Simulation summary

DFT (PBEsol) gives monoclinic NaAgH2O2 in #6 an average volume per atom of 10.5 Å³ per atom.
MACE-MPA-0+D3(BJ) (machine-learned potential) gives trigonal Sn2GeSe6 in #162 (-1.2% (0001) biaxial strain) a minimum optical phonon frequency ω_min at the Γ point (imaginary modes negative) of 37.12 cm-1.